First-principles data

## trigonal AlAs$_3$Ga$_5$P$_3$ (space group P3m1, no. 156), point defect Sn$_{Ga}$ (site 1 of 5), on 1 of 15 sublattice sites
DFT-HSE06 results
remark: doubtful
substitution energy: 2.14 eV

## monoclinic IrMg$_2$Zn$_2$ (space group C2/c, no. 15)
WC results
calculated band gap: 0.00 eV

## trigonal germanium telluride (GeTe) (space group P3m1, no. 156), atomically thin sheet, 1L nanosheet
rVV10 results
remark: doubtful
electron affinity χ: 3.76 eV
experimental value: GeTe (R3m): electron affinity = 4.2 eV (2e+20 carriers per cm³, from Al-Al2O3-GeTe junction, tunnelling)

## NiAs-type aluminum phosphide (11$\bar{2}$0), 8.9 Å thick
r2SCAN+D4 results
remark: doubtful: it includes the strain energy of another functional's geometry
specific surface energy: 1.24 J/m2

## tetragonal MnSb$_2$Sr (101) (space group P4/nmm, no. 129), 8.1 Å thick
DFT-PBEsol results
remark: not the ground state
density of states N(E) averaged over approximately E$_F$ ± 0.2 eV: 0.520 states/eV per atom
degree of spin polarisation around E$_F$: 10.06 %
maximum site-projected spin moment: 2.467 μB

## tetragonal ScZn$_3$Zr$_2$ (110) (space group P4/mmm, no. 123), 9.3 Å thick
DFT-PBEsol results
specific surface energy: 1.71 J/m2

## Al8C3N4 (space group R-3m)
DFT-PBEsol results
density of states N(E) averaged over approximately E$_F$ ± 0.4 eV: 0.093 states/eV per atom

## monoclinic Ge$_2$IrPd$_3$Si$_2$ (space group Pm, no. 6)
DFT-r2SCAN results
unit-cell parameter a: 5.615 Å
cell length b: 3.510 Å
c-axis length: 6.207 Å
conventional unit cell angle β: 90.43 deg

## tetragonal silver indium telluride (AgInTe$_2$) (space group I$\bar{4}$2d, no. 122), point defect Bi$_{Te}$, on 1 of 16 sublattice sites
DFT-r2SCAN results
net spin magnetic moment per cell: 1 μB
maximum site-projected spin moment: 0.305 μB

## trigonal Ag$_7$Au$_3$In$_2$ (space group P3m1, no. 156), point defect Zn$_{Ag}$ (site 1 of 7), on 1 of 28 sublattice sites
DFT-r2SCAN results
density of states N(E) averaged over approximately E$_F$ ± 0.4 eV: 0.306 states/eV per atom

## orthorhombic MgO$_7$Zn$_6$ (space group Imm2, no. 44), neutral point defect Va$_{O}$ (site 3 of 4), relative to the pure elements, supercell of 28 atoms
SevenNet-0 (machine-learned potential) results
formation enthalpy: 4.56 eV

## cubic CoTi (space group Pm$\bar{3}$m, no. 221), point defect Pd$_{Co}$, on 1 of 16 sublattice sites
DFT-r2SCAN results
density of states N(E) averaged over approximately E$_F$ ± 0.4 eV: 0.711 states/eV per atom
degree of spin polarisation around E$_F$: 53.41 %
maximum site-projected spin moment: 1.334 μB

## tetragonal BaPPd (100) (space group I4$_1$md, no. 109), 6.6 Å thick
WC results
remark: doubtful: it includes the strain energy of another functional's geometry
specific surface energy: 1.05 J/m2

## Sr2WO5 (space group C2)
DFT-PBEsol results
ε$_s$: 8.4

## trigonal Al$_3$Au$_2$Y$_3$ (space group P31m, no. 157), point defect Pd$_{Au}$, on 1 of 6 sublattice sites
DFT-PBEsol results
density of states N(E) averaged over approximately E$_F$ ± 0.4 eV: 0.625 states/eV per atom

## CoMn$_2$O$_6$, atomically thin sheet
r2SCAN+rVV10 results
calculated maximum gap around the Fermi energy: 0.756 eV
calculated electronic gap between occupied and empty levels: 0.756 eV

## ZrTiAg (space group P4/nmm), (100) surface, 10.4 Å film
r2SCAN+D3(BJ)-ATM results
density of states N(E) averaged over approximately E$_F$ ± 0.2 eV: 1.135 states/eV per atom

## orthorhombic Ag$_2$InSn$_3$Zr$_2$ (space group Fmmm, no. 69)
DFT-PBEsol results
longitudinal wave speed c$_L$ in a polycrystal: 4.016 km s⁻¹
transverse wave speed c$_T$ in a polycrystalline solid: 1.909 km s⁻¹
elastic Debye temperature θ$_D$: 233.2 K

## alpha-ZrI2 (space group P21/m), sheet, 1 layer
DFT (LDA) results
m$_h$* (harmonic average over directions): 0.906 m₀

## LaPO4 (space group P6222), neutral P interstitial, 36-atom cell
DFT (LDA) results
remark: doubtful
calculated maximum gap around the Fermi energy: 1.556 eV
experimental value: undoped LaPO4 (P21/c): band gap = 8.7 eV

## triclinic Al$_5$As$_5$InP (space group P1, no. 1), neutral point defect In$_{i}$, relative to the pure elements, supercell of 36 atoms
DFT-PBEsol results
remark: doubtful
formation enthalpy: 3.79 eV

## tetragonal LaMg$_4$Sr$_3$ (space group P4/mmm, no. 123), point defect Ca$_{Sr}$ (8-fold site), on 1 of 12 sublattice sites
DFT-r2SCAN results
unit-cell parameter a: 4.116 Å
c-axis length: 16.53 Å
⟨d$_{NN}$⟩ (dopant site, 8-fold coordination): 3.477 Å
volume change per atom: -0.957 %

## tetragonal Ca$_2$Ge$_3$Pd$_4$Sc (space group P$\bar{4}$m2, no. 115), point defect Sb$_{Ge}$ (8-fold site), 6.67% Sb substitution
DFT-PBEsol results
density of states N(E) averaged over approximately E$_F$ ± 0.4 eV: 0.576 states/eV per atom

## monoclinic silicon diselenide (SiSe$_2$) (space group P2$_1$/c, no. 14)
PET-OMat-S+D3(BJ) (machine-learned potential) results
formation energy per atom: -0.39 eV per atom
experimental value: SiSe2 (phase not stated): formation enthalpy = -0.6136 eV/atom (single crystal, 298.15 K, fluorine combustion calorimetry)

## tetragonal FeGe$_3$La (100) (space group I4mm, no. 107), 8.6 Å thick
DFT-r2SCAN results
net spin moment: 0.31 Bohr magnetons per atom

## tetragonal CaLa$_2$Pt$_2$ (101) (space group P4/mbm, no. 127), 14.4 Å thick
TASK results
density of states N(E) averaged over approximately E$_F$ ± 0.2 eV: 0.724 states/eV per atom

## monoclinic AlInN$_4$Y$_2$ (space group Pm, no. 6), neutral point defect Va$_{In}$, 32-site supercell
HSEsol results
calculated electronic gap between occupied and empty levels: 0.931 eV
net spin magnetic moment per cell: 3 μB
maximum site-projected spin moment: 0.529 μB

## La4Ag3Cu (space group P4/mmm), (110) surface, 5.2 Å film
PET-OMAD-S (machine-learned potential) results
specific surface energy: 0.72 J/m2

## monoclinic Mg$_2$S$_4$SeTeZn$_4$ (space group Cm, no. 8)
MACE-MPA-0 (machine-learned potential) results
transverse wave speed c$_T$ in a polycrystalline solid: 2.396 km s⁻¹
elastic Debye temperature θ$_D$: 279.6 K

## SrLa2SnO6 (space group P21/c), (001) surface, 12.0 Å film
DFT (LDA) results
ionization potential: 5.36 eV

## monoclinic aluminum niobate (AlNbO$_4$) (space group P2/c, no. 13)
DFT-HSE06 results
min. internuclear distance: 1.883 Å

## Cs2KCdF6 (space group C2/m), neutral Cs vacancy, 30-atom cell, from the pure elements
DFT (LDA) results
remark: doubtful: it includes the strain energy of another functional's geometry
formation enthalpy: 6.72 eV